With DFT-PBEsol, we obtain for Cd4BeSTe4 (space group R3m, rhombohedral) a volume of 29.7 Å³ per atom.
Calculations on epsilon-FeSi (space group P213, cubic) (-1.5% biaxial strain parallel to (110)) with DFT-PBEsol yield a strain energy per atom of 8.014 meV/atom and an average in-plane normal stress (+ tensile, − compressive) of -8.071 GPa.
With DFT-PBEsol, we obtain for FeCuSi (space group P63/mmc) (remark: not the ground state) a volume of 11.1 Å³ per atom.
Calculations on Be3CdHg3S7 (space group R3m) (+1% uniaxial strain along [0001], other dimensions held) with DFT-r2SCAN yield a calculated smallest direct gap of 0.533 eV.